Computed values

DFT-LDA gives In4GaAsSb4 (space group R3m) a mean density of states in a window of roughly ±0.2 eV centred on EF of 0.055 states/eV per atom.

HISS predicts that AuMgCu2 (space group P4/mmm) (on the lattice of AuAgCu2) has a mean density of states in a window of roughly ±0.2 eV centred on EF of 0.252 states/eV per atom and an average Fermi velocity of 11.79 10⁵ m/s.

r2SCAN+rVV10 predicts that ZrWIr6 (space group P4/mmm) has a mean density of states in a window of roughly ±0.2 eV centred on EF of 0.344 states/eV per atom.

r2SCAN+rVV10 gives InAlSe2Te (space group Cm) (-0.8% biaxial strain in the (001) plane) a mean density of states in a window of roughly ±0.2 eV centred on EF of 0.056 states/eV per atom, a strain energy of 1.331 meV per atom and an average in-plane stress (σxx + σyy)/2 (tensile > 0) of -1.027 GPa.

DFT (r2SCAN) predicts that VRuIrGa (space group F-43m) has a mean density of states in a window of roughly ±0.2 eV centred on EF of 0.688 states/eV per atom, an average Fermi velocity of 1.760 10⁵ m/s, a spin polarisation in the vicinity of the Fermi level of 96.79 % and a maximum atom-resolved spin moment of 1.080 Bohr magnetons.

DFT (PBEsol) gives Au2AgAl (space group Cmmm) (on the lattice of Au2AgZn) a mean density of states in a window of roughly ±0.2 eV centred on EF of 0.307 states/eV per atom, an average Fermi velocity of 9.164 10⁵ m/s, a polarization-averaged intraband plasma energy of 7.414 eV and a product of resistivity and electron mean free path, averaged over directions of 9.932 10⁻¹⁶ Ω m².

DFT (r2SCAN) gives HfPd3Zn2 (space group P4/mmm) (on the lattice of NbPd3Zn2) a mean density of states in a window of roughly ±0.2 eV centred on EF of 0.371 states/eV per atom, a polarization-averaged intraband plasma energy of 5.665 eV, a Drude plasma frequency for light polarized in the basal plane of 5.540 eV, an unscreened plasma frequency along c of 5.906 eV, a product of resistivity and electron mean free path, averaged over directions of 11.53 10⁻¹⁶ Ω m² and a ρλ figure of merit for basal-plane transport of 11.35 10⁻¹⁶ Ω m².

PBEsol+SOC predicts that La2PtAg (space group P4/mmm) has a mean density of states in a window of roughly ±0.2 eV centred on EF of 0.994 states/eV per atom and an average Fermi velocity of 3.948 10⁵ m/s.

DFT (PBEsol) predicts that Au2CuSbS4 (space group I-42m) (on the lattice of Ag2CuSbS4) has a mean density of states in a window of roughly ±0.2 eV centred on EF of 0.441 states/eV per atom.

HSEsol predicts that Hf2CN (space group Pnnm) has a mean density of states in a window of roughly ±0.2 eV centred on EF of 0.193 states/eV per atom.

DFT (r2SCAN) predicts that Pt6AgSb (space group Fm-3m) (on the lattice of Pt6CuSb) has a mean density of states in a window of roughly ±0.2 eV centred on EF of 0.659 states/eV per atom.

rVV10 gives Hg2BrI (space group P42cm) a mean density of states in a window of roughly ±0.2 eV centred on EF of 1.038 states/eV per atom.

hybrid DFT (HSE06) predicts that CuZnSb (space group Cmcm) (remark: doubtful) has a mean density of states in a window of roughly ±0.2 eV centred on EF of 0.277 states/eV per atom.

hybrid DFT (HSE06) gives V5Al (space group Cmmm) (at 5 GPa) a mean density of states in a window of roughly ±0.2 eV centred on EF of 0.565 states/eV per atom.

DFT (PBEsol) gives D022 TaNi3 (space group I4/mmm) a mean density of states in a window of roughly ±0.2 eV centred on EF of 0.374 states/eV per atom and an average Fermi velocity of 4.383 10⁵ m/s.

MS2 gives LaCuGaAl2 (space group Imm2) a mean density of states in a window of roughly ±0.2 eV centred on EF of 0.269 states/eV per atom.

r2SCAN+D3(BJ)-ATM gives NbTiC2 (space group P4/mmm) (on the lattice of ZrTiC2) a mean density of states in a window of roughly ±0.2 eV centred on EF of 0.334 states/eV per atom, an average Fermi velocity of 6.251 10⁵ m/s, a polarization-averaged intraband plasma energy of 5.719 eV, a Drude plasma frequency for light polarized in the basal plane of 5.654 eV, an unscreened plasma frequency along c of 5.847 eV and a product of resistivity and electron mean free path, averaged over directions of 10.20 10⁻¹⁶ Ω m².

hybrid DFT (HSE06) predicts that YRh2PtB (space group P4/mmm) has a mean density of states in a window of roughly ±0.2 eV centred on EF of 0.040 states/eV per atom.

mBEEF predicts that Sc2TiRu3Si3 (space group Amm2) has a mean density of states in a window of roughly ±0.2 eV centred on EF of 0.312 states/eV per atom.

DFT-LDA predicts that diyttrium carbide electride has a mean density of states in a window of roughly ±0.2 eV centred on EF of 0.950 states/eV per atom and an average Fermi velocity of 2.168 10⁵ m/s.

DFT (PBEsol) predicts that V2Rh3 (space group Immm) (at 12 GPa) has a mean density of states in a window of roughly ±0.2 eV centred on EF of 1.025 states/eV per atom.

hybrid DFT (HSE06) predicts that Ti4ZrRh (space group P4/mmm) has a mean density of states in a window of roughly ±0.2 eV centred on EF of 0.565 states/eV per atom.

v2-sregTM gives VP (space group P63/mmc) (started as wurtzite) a mean density of states in a window of roughly ±0.2 eV centred on EF of 0.839 states/eV per atom and an average Fermi velocity of 2.192 10⁵ m/s.

LAK predicts that PdCoO2 delafossite (+1.5% uniaxial strain along [0001]) has a mean density of states in a window of roughly ±0.2 eV centred on EF of 0.132 states/eV per atom.

DFT (r2SCAN) gives CaScAu2Ga2 (space group P-3m1) (at 2 GPa) a mean density of states in a window of roughly ±0.2 eV centred on EF of 0.364 states/eV per atom.

LDA+SOC gives Zn2SbTe (space group Amm2) a mean density of states in a window of roughly ±0.2 eV centred on EF of 0.337 states/eV per atom and an average Fermi velocity of 7.842 10⁵ m/s.

DFT (PBEsol) predicts that PdAu4Sn (space group C2/m) (+2.25% biaxial strain in the (010) plane, other dimensions held) has a mean density of states in a window of roughly ±0.2 eV centred on EF of 0.364 states/eV per atom, a strain energy of 16.29 meV per atom and an average in-plane stress (σxx + σyy)/2 (tensile > 0) of 6.205 GPa.

DFT (r2SCAN) predicts that Sc2Se (space group P-3m1) has a mean density of states in a window of roughly ±0.2 eV centred on EF of 1.187 states/eV per atom, an average Fermi velocity of 2.129 10⁵ m/s, a polarization-averaged intraband plasma energy of 2.782 eV, a Drude plasma frequency for light polarized in the basal plane of 2.699 eV, an unscreened plasma frequency along c of 2.940 eV and a product of resistivity and electron mean free path, averaged over directions of 16.43 10⁻¹⁶ Ω m².

hybrid DFT (HSE06) predicts that CaRhAg (space group Imma) has a mean density of states in a window of roughly ±0.2 eV centred on EF of 0.510 states/eV per atom.

DFT (r2SCAN) gives Pt4Si3Ge (space group Pm) a mean density of states in a window of roughly ±0.2 eV centred on EF of 0.223 states/eV per atom.

HISS+SOC gives WPt2 (space group I4/mmm) (on the lattice of TaPt2) a mean density of states in a window of roughly ±0.2 eV centred on EF of 0.280 states/eV per atom and an average Fermi velocity of 3.193 10⁵ m/s.

r2SCAN+SOC gives PtTe5 (space group P2/m) (+2.25% shear strain between [010] and [100]) a mean density of states in a window of roughly ±0.2 eV centred on EF of 0.232 states/eV per atom, a strain energy of 1.559 meV per atom and a shear stress τ of 0.732 GPa.